compound & space group & case & method & remark & result \\
\hline
wurtzite AlN co-doped with Ca (25% of cation sites) and Zr (25% of cation sites) & - & zero pressure, single Al24Ca12Zr12N48 SQS realization, uniform (no nucleation or domain walls) switching through the layered hexagonal structure & HSE06 on r2SCAN+rVV10 geometries & - & calculated energy band gap (at the transition state) 1.80 eV \\
reaction NiCp2(g) + 6 SiH2Cl2(g) → NiSi2(s) + 2 CpH(g) + 4 SiHCl3(g) + 3 H2(g) & - & - & ωB97M-V with measured sublimation enthalpies and rev-vdW-DF2's formation energy of the solid & this method missed its lab check & ΔH_298K for the reaction -2.29 eV \\
dissociative (e, 2e) ionisation of an isolated Pd(allyl) molecule into allyl⁺ and atomic palladium & - & - & ωB97M-V//ωB97X-D3(BJ) & not checked against measurements; unsure, as CCSD(T) disagrees & thermochemical onset at 0 K 9.47 eV \\
clean AlN(10-10) surface & - & C atom (bonded to H, 2 C and Ru; one of 5 alike) of intact adsorbed RuCp2, coverage = 1.08/nm2 & PBEsol ΔSCF on r2SCAN+rVV10 geometries & its lab check passed, but had no case like this; partly dissociated, with a bond stretched by over 18% & C 1s binding energy (referenced to the vacuum level of the adsorbate-free surface, calibrated to one measured line) 290.77 eV \\
clean Ru(0001) surface & - & reaction [C2F3O2]* + Ru(tmm)(CO)3 → [C2F3O2]Ru(tmm)(CO)2* + CO (Ru(tmm)(CO)3 = tricarbonyl(trimethylenemethane)ruthenium) at a full inhibitor layer of CF3COOH (bound by CF3COOH → C2O2F3* + ½ H2; 6.3 per nm²), simulation cell cross-section 1.57 nm² & optB88-vdW//r2SCAN+rVV10 & not checked against measurements; a higher saddle may lie on the way; a spectator ligand has slipped on or left its metal & apparent activation energy relative to the separated reactants 2.57 eV; activation energy from the adsorbed state 3.02 eV \\
H-covered Si(001)-2×1, with one P atom just under the site & - & reaction SiH4(g) + H* → SiH3* + H2(g) (exchange with a surface group; the molecule's Si atom gives one of its own H atoms to the leaving group, and takes the surface's) at a surface Si atom, 2.36 nm² cell & transition-state theory on RPBE//r2SCAN+rVV10 & not checked against measurements & log10 r (r in s⁻¹ per free site), from the gas phase at 1 Torr and 400 °C -11.9; log10 r (r in s⁻¹ per free site), from the gas phase at 1 Torr and 600 °C -7.8; log10 r (r in s⁻¹ per free site), from the gas phase at 1 Torr and 800 °C -5.1; log10 r (r in s⁻¹ per free site), from the gas phase at 1 Torr and 1000 °C -3.3 \\
gas-phase reaction Al(CH3CH(CH3)O)(CH3)2 + SiH(OSiH3)3 → Al(Si(OSiH3)3)(CH3CH(CH3)O)(CH3) + CH4 & - & second reactant: a molecular model of a hydride; surface modeled: silica & PBE0-D3(BJ)//ωB97X-D3(BJ) & not checked against measurements; another of the model's groups binds in the highest saddle, which may lie too low & 298 K activation enthalpy for the singlet channel measured from the separated-reactant asymptote 117.8 kJ/mol \\
single gas-phase pair of neutral Ne and Lu atoms & - & lowest-lying electronic state obtained & scalar-relativistic r2SCAN & - & ε_HOMO(R = 0.6 Å) -2.62 eV; ε_HOMO(R = 0.7 Å) -2.75 eV; ε_HOMO(R = 0.8 Å) -3.24 eV; ε_HOMO(R = 0.9 Å) -3.63 eV; ε_HOMO(R = 1 Å) -3.28 eV; ε_HOMO(R = 1.1 Å) -2.70 eV \\
C-type Y2O3 & - & K_i & DD-RSH-CAM & this charge state isn't settled & minimum K–O interatomic distance in charge state -1 2.44 Å \\
shorted metal-ferroelectric-metal structure of Pca2_1 HfO2(001) with O-terminated IrO2(100) as top and bottom electrodes & - & 8 cation planes thick, rutile IrO2 strained to fit the film, abrupt single-domain model, polarization counted from cubic fluorite & RPBE on r2SCAN+rVV10 geometries & not checked against measurements; the electrode is strained by up to 5.1%; the film became distorted at an interface & out-of-plane electric field Ez inside the film (negative if antiparallel to P) -10.1 MV/cm \\
amorphous multicomponent oxide with In, Ga and Zn cations in a mole ratio of 2:1:2 & - & O atom (bonded to 1 In, 1 Ga and 2 Zn; 3.69 Å from the defect) at interstitial H (charge +1; as a hydroxyl; nearest metals Zn at 2.5 Å, Zn at 2.6 Å, In at 2.8 Å, Zn at 2.9 Å and Zn at 3.0 Å) & DFT (r2SCAN) & not checked against measurements; a learned potential made the glass; without the cell's charged background, about 0.2 eV higher per unit of positive charge; with the core hole its sign may differ & initial-state O 1s binding energy relative to the average for oxygen in the defect-free film 0.40 eV; defect-induced initial-state shift in the O 1s binding energy of the same atom 0.01 eV \\
gas-phase DEA channel Te(CF3) + e⁻ → Te⁻ + CF3 & - & - & CCSD(T)//ωB97X-D3(BJ) & not checked against measurements & thermochemical onset at 0 K 0.24 eV \\
amorphous In-Ga-Zn oxide (In:Ga:Zn = 1:1:4) & - & O atom (bonded to 2 Ga and 1 Zn; 3.98 Å from the defect) at interstitial H (charge +1; as a hydroxyl; nearest metals Zn at 2.3 Å, Ga at 2.4 Å, Ga at 2.7 Å, Zn at 2.8 Å and Zn at 3.2 Å) & DFT (r2SCAN) & such values missed their lab check; a learned potential made the glass; includes a lasting rearrangement of the glass & ¹⁷O NMR quadrupolar coupling parameter C_Q 4.97 MHz; asymmetry parameter of the nuclear quadrupole interaction 0.60 \\
zinc-blende GaAs & F-43m & C on As's site next to a vacancy of As, in its lowest form at each charge & DD-r2SCAN & - & lowest eigenvalue of the elastic dipole tensor in charge state +2, with the Fermi level at the VBM (positive for lattice expansion) -4.3 eV; intermediate principal value of the elastic dipole tensor (positive = expansive) for charge state +2, Fermi level at the VBM -3.7 eV; largest elastic dipole eigenvalue at charge +2, Fermi energy at the valence-band maximum (positive if the lattice expands) 0.3 eV \\
elementary step acac* → CH3C(O)CHC(CH2)O* + H* on the (111) surface of platinum & - & acac: acetylacetonate & r2SCAN+rVV10//rev-vdW-DF2 & the same calculation in rev-vdW-DF2 missed its lab check & ETS − EIS, with the adsorbed reactant as initial state 0.66 eV \\
hydrogen-terminated Si(110) surface & - & reaction H* + H* → H2(g) (recombinative desorption) at two bonded surface atoms (Si-H and Si-H), periodic surface cell, 1.25 nm² & rev-vdW-DF2//r2SCAN+rVV10 & not checked against measurements & ΔE to the non-interacting products (reaction energy) 2.02 eV; reaction energy with products still adsorbed 1.95 eV; desorption energy of the gas-phase product 0.06 eV \\